Calculated properties

one magnesium atom incorporated in MnP-type RhSi at the silicon lattice site 4.2 Å below the (011) surface terminated by silicon (axes chosen so that b < a < c) was studied in RPBE on rescaled rev-vdW-DF2 geometries (remark: the same calculation in rev-vdW-DF2 missed its lab check on pure metals), where its ΔE_sub (Mg from Mg(s), Si to Si(s)) equals 1.52 eV. Within RPBE on rescaled rev-vdW-DF2 geometries, Ni in place of one Rh atom 0.7 Å below the stepped Rh(211) surface (remark: the same calculation in rev-vdW-DF2 missed its lab check on pure metals) is found to have a substitutional defect formation energy E_f (μ_Ni from ferromagnetic bulk Ni, μ_Rh from bulk Rh) of 0.05 eV and a solute segregation energy (zero at the corresponding site 4.5 Å deep, negative where this site is more stable) of -0.14 eV. Al_Ni in FM Ni(100) (site depth 5.2 Å) was studied in rev-vdW-DF2 (remark: this method missed its lab check on pure metals), where its E_f(Al_Ni) vs. solid Al and FM bulk Ni equals -1.60 eV. Within rev-vdW-DF2, S in place of one Ni atom 1.7 Å below the Ni/Si-terminated NiSi(111) surface (axes b < a < c, S relaxes off the site) (remark: this method missed its lab check on pure metals; a host atom moved far off its site; metastable, as the impurity lies lower away from the site) is found to have an E_f(S_Ni) referenced to H2S(g) − H2(g) and to FM bulk Ni of 1.36 eV and a solute segregation energy (zero at the corresponding site 4.0 Å deep, negative where this site is more stable) of -1.44 eV. Within BEEF-vdW on rescaled rev-vdW-DF2 geometries, one Zn-for-Al substitution 4.7 Å deep in θ-CuAl2(001) with Al termination (remark: the same calculation in rev-vdW-DF2 missed its lab check on pure metals) is found to have a ΔE_sub (Zn from Zn(s), Al to Al(s)) of 0.24 eV. Within rev-vdW-DF2, Pt-substituted ZrSi2(021) (Si-terminated, one Si → Pt, site depth 5.3 Å) (axes c < a < b) (remark: this method missed its lab check on pure metals) is found to have a ΔE_sub (Pt from Pt(s), Si to Si(s)) of -0.06 eV. Within rev-vdW-DF2, Sn-substituted NiSi2(111) (Si-terminated, one Si → Sn, site depth 3.0 Å) (remark: this method missed its lab check on pure metals) is found to have an energy change on replacing one silicon atom with tin (source: solid α-tin, sink: solid silicon) of 1.15 eV and a solute segregation energy (zero at the corresponding site 4.6 Å deep, negative where this site is more stable) of -0.03 eV. Within RPBE on rescaled rev-vdW-DF2 geometries, Rh_Ti in TiSi2(111) (C54 phase, Si-terminated, site depth 4.7 Å) (axis convention a < b < c) (remark: the same calculation in rev-vdW-DF2 missed its lab check on pure metals; the clean surface is partly reconstructed) is found to have a ΔE_sub (Rh from Rh(s), Ti to Ti(s)) of 0.70 eV. Ta-for-W substitution in amorphous WN (site average) was studied in PBEsol on r2SCAN geometries (remark: not checked against measurements; a learned potential made the glass), where its E_sub with μ_Ta and μ_W set to the bulk elements equals -1.40 eV. Within BEEF-vdW on rescaled rev-vdW-DF2 geometries, substitutional Ag at a top-layer Si site of the Si-terminated PtSi(011) surface (axes chosen so that b < a < c) (remark: the same calculation in rev-vdW-DF2 missed its lab check on pure metals; run without spin, though it may be magnetic) is found to have a ΔE_sub (Ag from Ag(s), Si to Si(s)) of 0.37 eV and a solute segregation energy (zero at the corresponding site 5.1 Å deep, negative where this site is more stable) of -0.81 eV. Within BEEF-vdW on rescaled rev-vdW-DF2 geometries, the Si-terminated tetragonal WSi2(112) surface with one Si atom at 0.5 Å depth replaced by Pt (remark: the same calculation in rev-vdW-DF2 missed its lab check on pure metals) is found to have a ΔE_sub (Pt from Pt(s), Si to Si(s)) of -0.55 eV and a solute segregation energy (zero at the corresponding site 4.4 Å deep, negative where this site is more stable) of -2.55 eV. O substituting for one Ir atom in the first layer of the Ir(111) surface (O moves off-site on relaxation) was studied in rev-vdW-DF2 (remark: this method missed its lab check on pure metals), where its incorporation energy of O in place of Ir (vs. gaseous H2O less H2 for O, crystalline Ir for the removed atom) equals 1.90 eV and its solute segregation energy (zero at the corresponding site 4.4 Å deep, negative where this site is more stable) equals -2.28 eV.